First-principles data

Ru(0001)-p(2×2)-O (θ = 1/4, hcp sites), surface Ru atom (bonded to O and 9 Ru, and to C of the adsorbate; 1.1 Å below the adsorbate-free surface's top heavy atom; one of 2 alike) beside intact adsorbed C2H2, coverage 0.99 per nm² by RPBE ΔSCF on r²SCAN+rVV10 geometries -> core-level Ru 3d5/2 binding energy (from the Fermi level, calibrated to one measured line) 280.12 eV, core-level Ru 3d5/2 binding-energy shift (relative to the substrate's own line) 0.12 eV
initially bare hexagonal La2O3(0001), after adsorbing 5.8 HBr per nm², removal of one surface atom as H2O(g), 1.20 nm² cell by rev-vdW-DF2//r²SCAN+rVV10 (remark: not checked against measurements; a rebuilt layer, which a real surface needn't reach; an upper bound) -> removal energy (at the easiest site found, with any ligands taken from the surface) 0.93 eV
amorphous gallium-zinc oxide (1:5 Ga:Zn), O atom (bonded to 1 Ga and 2 Zn at 1.82 to 1.90 Å), defect-free, quenched sample 6 by r²SCAN with semicore states (remark: such values missed their lab check; a learned potential made the glass) -> quadrupole coupling C_Q of ¹⁷O 4.14 MHz
amorphous indium-gallium oxide (1:1 In:Ga), Ga atom (bonded to 5 O; to 4 O without the defect; 3.60 Å from the defect) at an O vacancy holding one H (charge -1; as H on metal; the missing O was bonded to 3 In and 1 Ga; nearest metals Ga at 1.5 Å, In at 2.4 Å, In at 2.4 Å, In at 2.5 Å and Ga at 3.6 Å) by LAK on r²SCAN geometries (remark: such values missed their lab check; a learned potential made the glass; it may ionize in a larger cell; metals trap two of the electrons, and in HSE06 such forms are almost never as stable as charge +1) -> quadrupole coupling C_Q of ⁷¹Ga 11.5 MHz
In2O3 (amorphous), O atom (bonded to 4 In; 3.84 Å from the defect) at an O vacancy (charge +2; the missing O was bonded to 4 In; nearest metals In at 2.3 Å, In at 2.5 Å, In at 2.5 Å, In at 2.7 Å and In at 3.7 Å) by LAK on r²SCAN geometries (remark: such values missed their lab check; a learned potential made the glass) -> quadrupole coupling C_Q of ¹⁷O 2.74 MHz
zinc-blende ZnSe (space group F-43m), As on Se's site, in its lowest form at each charge by DD-r²SCAN (remark: not checked against measurements) -> transition level above valence band (0/-1) 0.71 eV, pressure coefficient of the transition level's height above the valence band (0/-1) -10 meV/GPa, pressure coefficient of the transition level's depth below the conduction band (0/-1) 80 meV/GPa [expt.: ZnSe (F-43m): defect level above the valence band 0.11 eV (for As, acceptor)]
aqueous [VF5(H2O)]⁻ ion, octahedral, doublet by B3LYP-D4/C-PCM with no outer waters -> shortest bond length from V to F 1.793 Å, longest bond length from V to F 1.861 Å, bond length from V to water 2.175 Å
baddeleyite-type hafnium(IV) oxide, substitutional fluorine impurity at the oxygen site neighboring a substitutional lutetium impurity at the hafnium site, charge -1, spin 1/2, on the O site with 3 Hf at a mean 2.08 Å, about C1 symmetry, nucleus: Hf with 7 O at 2.04 to 2.26 Å, 5.65 Å from the atom with the most spin by hybrid DFT (HSE06) -> net spin on the atom (in its Voronoi cell) 0.010 electrons, net s spin on the atom (in its PAW sphere) 0.001 electrons, net d spin on the atom (in its PAW sphere) 0.010 electrons
a 3-atom Fe cluster on α-cristobalite SiO2(101) with 2.4 OSiMe3 and 2.4 OH per nm², lowest form found, unreacted with the surface by DFT-PBEsol (remark: the same calculation in r2SCAN+rVV10 missed its lab check; may include a change of the surface itself; an atom lies within the surface; rests on an intact structure that is metastable against reacting with the surface) -> binding energy per atom against isolated adatoms (positive if bound) 1.88 eV, energy to detach one atom as an isolated adatom 3.00 eV, energy per atom relative to the bulk metal 3.12 eV, binding energy per atom against free atoms (positive if bound) 2.54 eV
monoclinic YAl3N4 (space group Cm), boron interstitial defect, an ordered alloy by hybrid DFT (HSE06) -> distance from the B atom to its nearest neighbour, N (charge +2) 1.56 Å
Ir in place of one Ti atom 2.2 Å below the TiN(100) surface by rev-vdW-DF2 -> height of Ir above the clean surface's top atoms -2.03 Å, displacement of Ir from the lattice site 0.17 Å, distance from Ir to the nearest N 2.13 Å, distance from Ir to the nearest Ti 2.82 Å, Bader charge of Ir 0.66 e, largest displacement of a host atom 0.29 Å
Ge(111):H (one H per top Ge atom) after 4.8 nm⁻² of the H is displaced by F, 1.25 nm² cell by r²SCAN+rVV10 (remark: this method missed its lab check on level shifts) -> highest occupied level of the slab's upper half (relative to vacuum) -6.32 eV, lowest unoccupied level of the slab's upper half (relative to vacuum) -5.59 eV
uncovered (110) face of molybdenum, band of the wag of CH2 bonded to C and three Mo (one mode per cell) at the reacting site before the step Et* + H* → C2H6 (earlier: C2H6 dissociates at a bond to H), 1.1 nm² cell by r²SCAN+rVV10 (remark: not checked against measurements) -> infrared intensity (per cell, field normal to the surface) 1.8 km/mol
gaseous MnF2, name: manganese difluoride by binary-encounter-Bethe (BEB) theory on G0W0 levels//ωB97X-D3(BJ) (remark: not checked against measurements) -> total electron-impact ionization cross section at 12 eV 0.00565 Å², total electron-impact ionization cross section at 15 eV 0.265 Å², total electron-impact ionization cross section at 20 eV 1.39 Å², total electron-impact ionization cross section at 30 eV 3.13 Å², total electron-impact ionization cross section at 50 eV 4.90 Å², total electron-impact ionization cross section at 70 eV 5.65 Å²
ZrSiO4 (space group I41/amd), La on Zr's site, charge +1, spin 1, about C1 symmetry, nucleus: Zr with 8 O at 2.05 to 2.31 Å, 2.11 Å from the atom with the most spin by PBEsol on HSE06 geometries (remark: the defect's images may have set the spin's place; the isotropic part lacks core polarization) -> axial ⁹¹Zr hyperfine coupling b (A∥ = a + 2b) 0.17 MHz
atomic N adsorbed on Cu(100), with half a layer of Cl in fourfold hollows (c(2×2)), coverage 0.99 per nm² by r²SCAN+rVV10 (remark: not checked against measurements) -> adsorption energy (negative if bound) -2.95 eV, adsorption energy (against half a free N2 molecule) 1.84 eV
Br_Se-substituted γ-InSe (R3m) at an Br fraction of 6.25% on the Se site, 1.1×10²¹ cm⁻³, bulk layered crystal, periodic array of neutral dopants, site beside 3 In (in its layer's upper half, along z), at the undoped r2SCAN+rVV10 lattice, site symmetry 3m, no spin-orbit coupling by TASK on r²SCAN+rVV10 geometries (remark: not checked against measurements; another form is close in energy, and other methods may prefer it; its carriers are neither clearly free nor bound) -> calculated mean energy of the majority-spin impurity band in the gap (above the valence band edge) 1.23 eV, calculated bottom of the majority-spin impurity band in the gap (above the valence band edge) 0.82 eV, calculated top of the majority-spin impurity band in the gap (above the valence band edge) 1.39 eV, filling of the majority-spin impurity band in the gap 100 %, share on Br of the majority-spin impurity band in the gap 9 %, share on Br's neighbors of the majority-spin impurity band in the gap 37 %
amorphous indium-gallium oxide (3:1 In:Ga), O atom (bonded to 4 In; 3.64 Å from the defect) at an O vacancy with one H 2.3 Å away (charge -1; as H on metal; the missing O was bonded to 4 In; the metals nearest to the vacant site are Ga at 1.6 Å, In at 2.2 Å, In at 2.3 Å, In at 2.6 Å and In at 3.7 Å) by DFT (r2SCAN) (remark: such values missed their lab check; a learned potential made the glass; it may ionize in a larger cell; metals trap two of the electrons, and in HSE06 such forms are almost never as stable as charge +1) -> quadrupole coupling C_Q of ¹⁷O 2.75 MHz, field-gradient asymmetry η 0.83
monoclinic ZrO2(-111) hydroxylated to 4.5 bridged OH groups/nm², C atom (bonded to 2 H and 2 C; one of 2 alike) of intact adsorbed BuSH, coverage 0.75 per nm² by r²SCAN on r²SCAN+rVV10 geometries (remark: at best metastable, as a reacted form is lower; a bond of the surface opens) -> Bader charge of C (ground state) 0.03 e, Bader charge of C (with the core hole, counting its charge) -1.08 e, adsorbate's gain of Bader electrons with the core hole (which overstates the charge transfer) 0.11, range of the initial-state C 1s shifts over the like atoms (highest less lowest) 0.10 eV
amorphous indium-zinc oxide (2:1 In:Zn), O atom (neighbours In at 2.15 Å (which has 6 O), In at 2.17 Å (5 O), In at 2.28 Å (6 O), In at 2.37 Å (5 O); 2.5 Å from the defect) at an O vacancy (charge +2; the missing O was bonded to 3 In; nearest metals In at 2.3 Å, In at 2.7 Å, In at 2.8 Å, Zn at 2.9 Å and Zn at 3.0 Å) by LAK on r²SCAN geometries (remark: such values missed their lab check; a learned potential made the glass; includes a lasting rearrangement of the glass) -> quadrupole coupling C_Q of ¹⁷O 3.14 MHz, field-gradient asymmetry η 0.68
amorphous multicomponent oxide with In, Ga and Zn cations in a mole ratio of 2:1:2, O atom (bonded to 1 In and 2 Zn; 2.81 Å from the defect) at an O vacancy holding two H (charge +2; as one H on metal and a hydroxyl; the missing O was bonded to 2 In and 1 Zn; nearest metals In at 1.8 Å, Zn at 2.5 Å, Zn at 2.7 Å, In at 2.8 Å and Zn at 3.2 Å) by HSE06 on r²SCAN geometries (remark: such values missed their lab check; a learned potential made the glass; the structure isn't a minimum in HSE06; includes a lasting rearrangement of the glass) -> quadrupole coupling C_Q of ¹⁷O 5.64 MHz
Si (space group Fd-3m), interstitial Ru at the Frank partial of interstitial type, Burgers vector 1/3⟨111⟩, line along ⟨110⟩, fault plane (111), core structure: 5/7 ring, with every atom fourfold, one defect per 15.4 Å of line by DFT (r2SCAN) -> distance from Ru to its nearest atom (in the bulk, charge 0) 2.44 Å, Löwdin charge of Ru (in the bulk, charge 0) 0.22 e, Hirshfeld moment of Ru (in the bulk, charge 0) 0.96 μB, relaxation volume (in the bulk, charge 0) 2.2 Å³
amorphous indium-gallium oxide (1:5 In:Ga), O atom (neighbours Ga at 1.87 Å (which has 4 O), Ga at 1.90 Å (4 O), Ga at 2.03 Å (3 O); 2.57 Å from the defect) at an O vacancy holding one H (charge -1; as H on metal; the missing O was bonded to 1 In and 2 Ga; nearest metals In at 1.9 Å, Ga at 2.0 Å, Ga at 2.8 Å, Ga at 3.5 Å and Ga at 3.6 Å) by LAK ΔSCF on r²SCAN geometries (remark: not checked against measurements; a learned potential made the glass; it may ionize in a larger cell; metals trap two of the electrons, and in HSE06 such forms are almost never as stable as charge +1; without the cell's charged background, about 0.2 eV higher per unit of positive charge) -> core-level O 1s binding-energy shift (relative to its element's mean in the defect-free film) -0.51 eV
Zn and Ge co-doped wurtzite GaN (12.5% and 12.5% of cation sites, respectively), stress-free, one quasi-random Ga36Zn6Ge6N48 cell, lowest unconstrained path found for polarization reversal in 48 formula units by DFT (LDA) (remark: not checked against measurements) -> switching barrier 111.3 meV per formula unit